Simulation summary

In2SeS in R3m (sheared by +2.25% between the [1-100] and [0001] axes) was studied in HSE06@PBE, where its calculated bandgap equals 0.93 eV. Within HSE03, FeOCl in P2/c (-0.5% strain applied along the [100] axis) is found to have a calculated bandgap of 2.65 eV. When unstrained FeOCl (Pmmn) is measured, the band gap is 1.9 eV. Within PBE0@PBE, Tl2CdSe2O6 in R-3m (cell parameters taken from K2CdSe2O6) is found to have a calculated bandgap of 4.70 eV. W2MoO9 in P4/mmm (at 4 GPa) was studied in DFT (LDA), where its calculated bandgap equals 0.00 eV. Within DFT (r2SCAN), HfGe2 in Cmcm (+1% biaxial strain in the (001) plane, other dimensions held) is found to have a calculated bandgap of 0.00 eV. Experimentally, unstrained HfGe2 (Cmcm) has a band gap of 0 eV (a metal, no gap). Within r2SCAN0, Ge2ZrTiO6 in I4mm is found to have a calculated bandgap of 3.36 eV. Within DFT-PBEsol, Li2ClI in P3m1 is found to have a calculated bandgap of 3.86 eV. Mo2SSeTe2 in P3m1 (-2% isotropic strain within the (0001) plane) was studied in PBE0, where its calculated bandgap equals 1.13 eV. GaAl2NP2 in Imm2 was studied in revTPSS, where its calculated bandgap equals 0.52 eV. Within DFT (r2SCAN), Ga3Al3N4As2 in Pmm2 (+1% strain applied along the [010] axis) is found to have a calculated bandgap of 0.00 eV. Within DFT (r2SCAN), TiNbN2 in P2/m is found to have a calculated bandgap of 0.00 eV. FeTaO2Te2 in P2/m was studied in DFT-PBEsol, where its calculated bandgap equals 0.00 eV.